Computed values

According to transition-state theory on rev-vdW-DF2//r2SCAN+rVV10, tetrakis(dimethylamido)hafnium adsorbed on a full inhibitor layer of trimethylamine (bound by NMe3 → C3H8N* + ½ H2; 3.4 per nm²), less one molecule per cell, on bare W(110) (1.48 nm² cell, gas at 10 Pa) (remark: not checked against measurements; with estimated vibrations) has a log10 of the equilibrium fractional coverage by the intact molecule at 250 °C, ignoring reactions of -9.0.
At the transition-state theory on r2SCAN+rVV10 level, bis(ethylcyclopentadienyl)ruthenium adsorbed on a full inhibitor layer of butanethiol (bound by BuSH + OH* → C4H9S* + H2O; 3.3 per nm²), less one molecule per cell, on amorphous HfO2 with 6.7 OH/nm² (supercell area 1.19 nm², p_gas = 10 Pa) (remark: not checked against measurements; one patch of a glass that a learned potential made; with estimated vibrations) shows a log10 of the equilibrium fractional coverage by the intact molecule at 250 °C, ignoring reactions of -5.1.
According to transition-state theory on r2SCAN+rVV10, (dimethylamino)trimethylsilane adsorbed on (110)-oriented Mo with a (2×1) superstructure of O in threefold hollows (one O per two surface Mo atoms) (supercell area 1.12 nm², p_gas = 10 Pa) (remark: not checked against measurements) has a log10 of the equilibrium fractional coverage by the intact molecule at 250 °C, ignoring reactions of -6.9.
According to transition-state theory on HSE06-D3(BJ)//r2SCAN+rVV10, MoO2Br2 adsorbed on a full inhibitor layer of acetic acid (bound by AcOH + OH* → C2H3O2* + H2O; 3.4 per nm²), less one molecule per cell, on amorphous SiO2 with 4.1 OH per nm² (1.45 nm² cell, gas at 10 Pa) (remark: not checked against measurements; one patch of a glass that a learned potential made; the slab has a lower form; with estimated vibrations) has a log10 of the equilibrium fractional coverage by the intact molecule at 400 °C, ignoring reactions of -6.8.
According to transition-state theory on r2SCAN+rVV10, HfCl4 adsorbed on a full inhibitor layer of acetylacetone (enol) (bound by Hacac + OH* → C5H7O2* + H2O; 3.1 per nm²) on amorphous Ta2O5 with 4.7 OH/nm² (supercell area 1.27 nm², p_gas = 10 Pa) (remark: not checked against measurements; one patch of a glass that a learned potential made; the slab has a lower form; with estimated vibrations) has a log10 of the equilibrium fractional coverage by the intact molecule at 250 °C, ignoring reactions of 0.0.
According to transition-state theory on r2SCAN+rVV10, H2O adsorbed on a full inhibitor layer of acetic acid (bound by AcOH → C2H3O2* + ½ H2; 5.6 per nm²) on bare TiN(100) (1.78 nm² cell, gas at 10 Pa) (remark: this method missed its lab check on layers' densities and losses) has a log10 of the equilibrium fractional coverage by the intact molecule at 250 °C, ignoring reactions of -4.9.
At the transition-state theory on r2SCAN+rVV10 level, benzoic acid adsorbed on NH2/NH-terminated amorphous Si3N4 (4.3 NH2/nm², 4.3 NH/nm²) (supercell area 1.16 nm², p_gas = 10 Pa) (remark: not checked against measurements; one patch of a glass that a learned potential made; the slab has a lower form) shows a log10 of the equilibrium fractional coverage by the intact molecule at 250 °C, ignoring reactions of -3.1.
According to transition-state theory on r2SCAN+rVV10, bis(ethylcyclopentadienyl)ruthenium adsorbed on a full inhibitor layer of bis(dimethylamino)dimethylsilane (bound by SiMe2(NMe2)2 + H* → SiC4H12N* + C2H7N; 2.0 per nm²), less one molecule per cell, on amorphous TiO2 with 4.1 OH/nm² (supercell area 1.46 nm², p_gas = 10 Pa) (remark: not checked against measurements; one patch of a glass that a learned potential made; with estimated vibrations) has a log10 of the equilibrium fractional coverage by the intact molecule at 250 °C, ignoring reactions of -5.5.
According to transition-state theory on optB88-vdW//r2SCAN+rVV10, H2 adsorbed on amorphous Al2O3 with 7.2 OH per nm², carrying the product of MoF6 → MoF5* + F* (with one of the surface's O pulled off it and onto the Mo in the product's settled form, so that the unit has no bond to the surface) (1.11 nm² cell, gas at 10 Pa) (remark: not checked against measurements; one patch of a glass that a learned potential made; the precursor's own reaction is doubtful; the slab has a lower form) has a log10 of the equilibrium fractional coverage by the intact molecule at 250 °C, ignoring reactions of -8.2.
According to transition-state theory on rev-vdW-DF2//r2SCAN+rVV10, MoF6 adsorbed on clean Ru(0001) (supercell area 1.01 nm², p_gas = 10 Pa) (remark: this method missed its lab check on desorption) has a log10 of the equilibrium fractional coverage by the intact molecule at 250 °C, ignoring reactions of -0.2.
At the transition-state theory on rev-vdW-DF2//r2SCAN+rVV10 level, RuO4 adsorbed on a full inhibitor layer of acetylacetone (enol) (bound by Hacac → C5H7O2* + ½ H2; 2.7 per nm²), less one molecule per cell, on clean Cu(111) (supercell area 1.48 nm², p_gas = 10 Pa) (remark: not checked against measurements; the inhibitors move aside, over an unknown barrier; with estimated vibrations) shows a log10 of the equilibrium fractional coverage by the intact molecule at 250 °C, ignoring reactions of 0.0.
According to transition-state theory on r2SCAN+rVV10, MoCl5 adsorbed on a full inhibitor layer of acetic acid (bound by AcOH + OH* → C2H3O2* + H2O; 3.8 per nm²), less one molecule per cell, on amorphous-like RuO2 layer on Ru(0001) with 3.8 surface OH per nm² (modelling Ru's native oxide) (supercell area 1.57 nm², p_gas = 10 Pa) (remark: not checked against measurements; one patch of a glass that a learned potential made; the reference layer relaxed to a lower form; with estimated vibrations) has a log10 of the equilibrium fractional coverage by the intact molecule at 400 °C, ignoring reactions of -0.6.
According to transition-state theory on rev-vdW-DF2//r2SCAN+rVV10, HfCl4 adsorbed on a full inhibitor layer of butylphosphonic acid (bound by BuPO3H2 + OH* → PC4H10O3* + H2O; 3.4 per nm²), less one molecule per cell, on amorphous MoO3 with 4.1 OH per nm² (a model of molybdenum's native oxide) (1.46 nm² cell, gas at 10 Pa) (remark: not checked against measurements; one patch of a glass that a learned potential made; the reference layer relaxed to a lower form; with estimated vibrations) has a log10 of the equilibrium fractional coverage by the intact molecule at 250 °C, ignoring reactions of -3.8.
At the transition-state theory on rev-vdW-DF2//r2SCAN+rVV10 level, MoCl5 adsorbed on a full inhibitor layer of acetic acid (bound by AcOH + OH* → C2H3O2* + H2O; 5.6 per nm²) on native copper oxide modeled as Cu2O(100) with 5.6 bridging OH nm⁻² (supercell area 1.43 nm², p_gas = 10 Pa) (remark: not checked against measurements; its electronic state is in doubt; with estimated vibrations) shows a log10 of the equilibrium fractional coverage by the intact molecule at 400 °C, ignoring reactions of -8.3.
At the transition-state theory on r2SCAN+rVV10 level, (1,3-cyclohexadiene)(p-cymene)ruthenium adsorbed on Si(100)-(2×1), with one H on each dimer atom (1.18 nm² cell, gas at 10 Pa) (remark: not checked against measurements; crowded by its periodic images) shows a log10 of the equilibrium fractional coverage by the intact molecule at 250 °C, ignoring reactions of -7.9.
According to transition-state theory on rev-vdW-DF2//r2SCAN+rVV10, bis(ethylcyclopentadienyl)ruthenium adsorbed on bare WC(0001), ending in W (supercell area 0.88 nm², p_gas = 10 Pa) (remark: not checked against measurements; crowded by its periodic images; the adsorbed molecule has a nearly broken bond) has a log10 of the equilibrium fractional coverage by the intact molecule at 250 °C, ignoring reactions of 0.0.